Simulation summary

Crystal	Space group	Functional	Bulk modulus [GPa]
TlInF$_6$	R$\bar{3}$, No. 148	DFT-r2SCAN	22